DFT results

amorphous In-Ga-Zn oxide (In:Ga:Zn = 2:1:2), O atom (bonded to 1 In, 1 Ga and 1 Zn; to 1 In, 1 Ga and 2 Zn without the defect; 2.46 Å from the defect) at an O vacancy holding two H (charge 0; as two H on metals; the missing O was bonded to 2 In and 1 Zn; nearest metals Zn at 2.0 Å, In at 2.1 Å, Zn at 2.9 Å, In at 3.1 Å and Zn at 3.4 Å)
functional: r2SCAN
remark: not checked against measurements; a learned potential made the glass; includes a lasting rearrangement of the glass; with the core hole its sign may differ
initial-state O 1s binding-energy shift (relative to its element's mean in the defect-free film): -0.14 eV
initial-state O 1s binding-energy shift (relative to the same atom without the defect): -0.53 eV

CH2CCH* on Hf/N-terminated HfN(100)
functional: rev-vdW-DF2
remark: this method missed its lab check
formation energy (against CH4(g) and H2(g)): 3.27 eV